Within r²SCAN, monoclinic Lu2MoO6 (space group C2/c) is found to have a formation energy of -3.16 eV per atom.
orthorhombic TbPt2Al (space group Pnma) was studied in r²SCAN, where its formation energy equals -1.24 eV per atom.
Within r²SCAN, Sc2TeSe (space group R-3m) is found to have a formation energy of -1.55 eV per atom.
Within r²SCAN, hexagonal Sn6GeO8 (space group P6_3mc) is found to have a formation energy of -1.45 eV per atom.
Within B3LYP, tetragonal SrCu7P8N16 (space group I-4) is found to have a formation energy of -0.10 eV per atom.
cubic CuZr12Sn3O32 (space group I-43m) was studied in r²SCAN, where its formation energy equals -3.10 eV per atom.
Na7Sr8Mn8CuH48 (space group Imm2) was studied in r²SCAN, where its formation energy equals -0.32 eV per atom.
Within r²SCAN, Ta2Ir (space group P42/mnm) is found to have a formation energy of -0.58 eV per atom.
tetragonal NiRh8 (space group I4/mmm) was studied in r²SCAN, where its formation energy equals 0.03 eV per atom.
PbHgB4C16N16 (space group P-3m1) was studied in HSE06+D3, where its formation energy equals 0.37 eV per atom.
Cs8Hg7RuH8F48 (space group P1) was studied in r²SCAN, where its formation energy equals -1.79 eV per atom.
Within r2SCAN+rVV10, rhombohedral BaCo (space group R-3m) is found to have a formation energy of 0.26 eV per atom.
hexagonal GdIr3B2 (space group P6/mmm) was studied in r²SCAN, where its formation energy equals -0.73 eV per atom.
Within r2SCAN+rVV10, trigonal La4S2Br3 (space group P-3m1) is found to have a formation energy of -2.15 eV per atom.
Within r²SCAN, CeNiZn (space group P-62m) is found to have a formation energy of -0.37 eV per atom.
orthorhombic LaRhZn (space group Pnma) was studied in r2SCAN+rVV10, where its formation energy equals -0.69 eV per atom.
Within r2SCAN+rVV10, monoclinic HfIn31Sn16S16 (space group P2) is found to have a formation energy of -0.28 eV per atom.
cubic Mn3Pd9In3Al (space group Pm-3m) was studied in r²SCAN, where its formation energy equals -0.60 eV per atom.
Gd12BiTa3O28 (space group C2/m) was studied in r²SCAN, where its formation energy equals -3.43 eV per atom.
beta-Ca3Al2N4 was studied in r2SCAN+rVV10, where its formation energy equals -1.40 eV per atom.
tetragonal CaCuF4 (space group I4/mcm) was studied in r2SCAN+U, where its formation energy equals -3.09 eV per atom.
Within r2SCAN+rVV10, dimorphite (As4S3) is found to have a formation energy of -0.12 eV per atom.
rhombohedral Pt3B2 (space group R-3c) was studied in r²SCAN, where its formation energy equals -0.25 eV per atom.
monoclinic Cd8Be8O15Se (space group C2) was studied in r2SCANh, where its formation energy equals -1.89 eV per atom.